SevenNet-l3i5 (machine-learned potential) run on CaGe2O5 [Pbam], Nb substituting for Ge (6-fold site), 1 in 8 finished: substitution energy E_sub = -1.97 eV
PET-OMat-S (machine-learned potential) run on CaMg₂N₂ [P-3m1], bismuth on the nitrogen site (Bi_N), 1-in-12 replacement finished: substitution energy E_sub = 4.24 eV